DFT results

W_{Ga} in IGZO [P2/m] (Ga/Zn row ordering, q = +2, S = 1/2, near-Cs symmetry) was studied in HSE06 (remark: sensitive to the k-mesh), where its net spin on all the Ga atoms equals 0.02 electrons, its net spin on all the In atoms equals 0.01 electrons, its net spin on all the O atoms equals 0.24 electrons, its net spin on all the W atoms equals 0.72 electrons and its net spin on all the Zn atoms equals 0.00 electrons.

An H on metal at an O vacancy holding one H (charge -1; with two electrons trapped on metals) in amorphous phase of In-Ga-Zn-O with 3:1:1 cation stoichiometry was studied in HSE06 on r²SCAN geometries (remark: such values missed their lab check, which had only other elements; a learned potential made the glass; most sites may ionize in a larger cell; some sites aren't minima in HSE06; some sites include a lasting rearrangement of the glass; most sites are probably less stable than at charge +1), where its size of the quadrupole coupling C_Q of ²H (mean over the 12 sites where it's bonded to 1 In and 1 Zn) equals 0.068 MHz.

Within PBEsol, a 5-atom indium cluster adsorbed on the α-cristobalite SiO2(101) surface bearing 2.4 trimethylsiloxy and 2.4 OH groups per nm² (non-reacted adsorption configuration) (remark: the same calculation in r2SCAN+rVV10 missed its lab check; may include a change of the surface itself; an atom lies within the surface; rests on an intact structure that is metastable against reacting with the surface; the flat form may be barely stable, or a saddle) is found to have an energy of the heaped or upright form less the flat-lying form of -0.06 eV.

Within RPBE on rescaled r²SCAN geometries, interstitial S in TaN [P-6m2] (most stable site, S takes a site of N and pushes that atom out, S next to 6 Ta and 4 N, host N displaced off the lattice sites, S taken from S2 gas) (remark: not checked against measurements; the small cell strains the interstitial, raising its energy) is found to have a solution energy (without zero-point energy) of 6.01 eV and a solution energy (with zero-point energy from r2SCAN) of 6.08 eV.

Within r²SCAN, an O atom (bonded to 3 In; 3.58 Å from the defect) at interstitial H (charge -1; as a hydroxyl; nearest metals In at 2.6 Å, In at 2.7 Å, In at 2.7 Å, In at 2.8 Å and In at 2.9 Å) in In2O3 with an amorphous structure (remark: such values missed their lab check; a learned potential made the glass; it may ionize in a larger cell; metals trap two of the electrons, and in HSE06 such forms are almost never as stable as charge +1; includes a lasting rearrangement of the glass) is found to have a quadrupole coupling C_Q of ¹⁷O of 5.37 MHz and a field-gradient asymmetry η of 0.23.

The reaction Y(HCOO)2* + F* + HCOOH(g) → Y(HCOO)3* + HF(g) at a top Y atom (originally bonded to 3 O and 3 F) on fluorinated bixbyite Y2O3(111) with 3.1 F/nm² (periodic surface cell, 1.94 nm² in area) was studied in RPBE//r²SCAN+rVV10 (remark: not checked against measurements; a state may be metastable), where its reaction energy of the ligand's uptake equals 0.57 eV.

Within LAK ΔSCF on r²SCAN geometries, a Ga atom (neighbours O at 1.82, 1.82, 1.84 and 1.89 Å; nearest metal Ga at 3.03 Å) in Ga-Zn-O in the amorphous phase (Ga:Zn at. ratio 1:1) (no defects, quench #5) (remark: not checked against measurements; a learned potential made the glass) is found to have a core-level Ga 2p binding-energy shift (relative to its element's mean in the defect-free film) of 0.06 eV.

Within PBEsol, the band of the skeletal bend at Si bonded to three C and three Ru (mixed with the symmetric Ru-Si stretch of Si bonded to three C and three Ru; Ru-C stretch of CH3 bonded to Ru and Si; one mode per cell) at the reacting site before the step SiMe3* → SiMe2* + Me* (earlier: SiMe3(NMe2) dissociates at its bond to NMe2) on bare Ru(0001) (1.0 nm² cell) (remark: such values missed their lab check in r2SCAN+rVV10) is found to have a harmonic wavenumber of 333 cm-1.

Ta_{Hf}-S_{O} in baddeleyite-type hafnium oxide (charge -1, spin 1, on the O site with 3 Hf at a mean 2.08 Å, about C1 symmetry, nucleus: Ta with 6 O at 2.14 to 2.24 Å and 1 S at 2.33 Å, part of the defect and with the most spin) was studied in r²SCAN on HSE06 geometries, where its net spin on the atom (in its Voronoi cell) equals 1.186 electrons.

An ordered monolayer of the thiol C7H8S (R-SH → RS* + ½ H2, R = benzyl) on clean Cu(100) was studied in optB88-vdW on rev-vdW-DF2 geometries (remark: this kind of calculation missed its lab check; without the metal adatoms that real thiolates bind), where its packing density with the lowest energy per molecule (out of 3.94, 4.51 and 5.26) equals 3.94 molecules/nm².

Within HSE06, F-decorated O vacancy near the interface of amorphous ZrO2 on amorphous Al2O3 (5.2 Å from interface 1 on the amorphous Al2O3 side) (remark: one site in one model; a metastable level; the glass itself may hold the carrier; involves a charge at which the stack's own anions bond to each other; this method missed its lab check) is found to have a transition level above valence band of amorphous ZrO2 (+3/+2) of 0.90 eV.

Within r²SCAN+rVV10, Au_{i} in arsenic triselenide [C2/m] is found to have a Bader charge of the Au atom (defect charge +1) of -0.01 e and a Bader charge of the Au atom (defect charge -1) of -0.06 e.

PbTiO3 perovskite ((110) film at -2% biaxial strain, space group Pm, pseudocubic axes a ≤ b, single domain at 0 K and fixed strain) was studied in PBEsol (remark: the same calculation in r2SCAN+rVV10 missed its lab check; the cell is polar, so this may be a frozen ferroelectric's response; r2SCAN+rVV10 missed a lab check of how strain shifts anatase's soft mode), where its polarization induced by 1 MV/cm (normal to the film, in the softer sense) equals 7.37 μC/cm² and its energy density stored at 1 MV/cm (normal to the film, in the softer sense) equals 3.92 J/cm³.

Within PBE0-D4//rev-vdW-DF2, solid Cu3(C9H24N3Si2)2(hmds) (C9H24N3Si2 has SMILES CN(C)C(=N[Si](C)(C)C)[N-][Si](C)(C)C) (crystalline molecular solid, C2/c symmetry, primitive-cell Z = 2) (remark: the same calculation in rev-vdW-DF2 missed its lab check on differences between like compounds) is found to have a static sublimation energy (no vibrations) of 148.5 kJ/mol, a sublimation enthalpy at 298 K of 146.5 kJ/mol and a D4 dispersion part of the static sublimation energy of 180.8 kJ/mol.

Within HSE06, Si_{Al}-Mg_{Al} in theta-alumina (lowest-energy structure taken separately for each charge) (remark: the pair may not be bound; not checked against measurements) is found to have a relaxation volume (charge -2, Fermi level at the valence band top) of 10.1 Å³, a relaxation volume (charge -2, Fermi level at the conduction band bottom) of -4.5 Å³, a slope of the formation energy with tensile biaxial strain in the (001) plane (charge -2, Fermi level at the valence band top) of -101 meV/% and a slope of the formation energy with tensile strain under uniaxial stress along [100] (charge -2, Fermi level at the valence band top) of -79 meV/%.

Within RPBE//r²SCAN+rVV10, the reaction Al* + 3 F* + N2H4(g) → AlF3(N2H4)(g) at the added Al atom (originally bonded to 5 F) on α-AlF3(01-12) carrying one AlF3 adspecies (periodic surface cell, 1.92 nm² in area) (remark: not checked against measurements) is found to have an overall reaction energy per atom removed of 0.36 eV.